We ran RPBE//r2SCAN+rVV10 on initially bare Rh(100), after adsorbing 10.5 S per nm² (1.15 nm² cell) (remark: a rebuilt layer, which a real surface needn't reach; r2SCAN+rVV10 missed its lab check on level shifts; r2SCAN+rVV10's magnetism here may be an artefact) and found that its work function Φ is 5.13 eV and its ΔWF vs. unmodified surface is 0.21 eV.